DFT results

When Mo$_{3}$V$_{5}$ (#123) is calculated with HSEsol+SOC, the calculated energy gap is 0.00 eV. When lead(IV) fluoride (#141) is calculated with DFT (r2SCAN), the calculated energy gap is 2.30 eV.